When a sheet of SbI3 is calculated with PBE0@PBE, the electron affinity is 3.5 eV. We ran PET-OMAD-S (machine-learned potential) on the (010) surface of TiNbMo2 (Imm2) (6.6 Å film) and found that its surface energy is 2.5 J/m². We ran PET-OMat-S (machine-learned potential) on FeO₁₂Pb₄RuTa₂ (I4/mmm) and found that its cell volume per atom is 13 A^3/atom. When a (110) slab of L10 NiZn (slab thickness = 3.8 Å) is calculated with DFT (PBE), the WF is 4.4 eV. We ran DFT (PBE) on a (0001) slab of β-Ge₃N₄ (P6₃/m) (slab thickness = 6.2 Å) and found that its ⟨d_NN⟩ is 1.797 Å, its separation of the film's two opposite outermost atomic planes is 5.286 Å and its minimum atomic pair distance r_min is 1.744 Å. When a (001) slab of B1 CsI (slab thickness = 15.3 Å) is calculated with DFT (PBE), the surface energy is 0.1 J/m². When a (101) slab of CoTa₂ (I4/mcm) (slab thickness = 3.8 Å) is calculated with MACE-MPA-0 (machine-learned potential), the surface energy is 2.7 J/m². When a (100) slab of polar orthorhombic HfO₂ (Pca2₁) (slab thickness = 7.8 Å) is calculated with DFT (PBEsol), the theoretical E_g is 4.1 eV. As measured, bulk HfO2 (phase not stated) has a band gap of 5.6 eV. When CaO₆SrTiZr (I-4) is calculated with DFT (PBE), the mean electronic dielectric constant ε_∞ is 5.354, the orientationally averaged refractive index in the long-wavelength limit is 2.314 and the optical birefringence (extraordinary minus ordinary) is 0.024. When a film, in (0001) orientation, of Al₂O₃ (roughly 9 angstroms thick) is calculated with PBE0@PBE, the theoretical direct gap E_g,dir is 7.323 eV. We ran r2SCAN+D3(BJ)-ATM on a neutral O vacancy (site 4 of 6) in Mg3Zn5O8 (Cm) (32-atom cell, from the pure elements) (remark: doubtful: it includes the strain energy of another functional's geometry) and found that its defect formation enthalpy ΔH_f is 4.3 eV. We ran HSE06@PBE on a (11-20) slab of MgSSeZn (R3m) (slab thickness = 8.1 Å) and found that its electron affinity is 3.2 eV.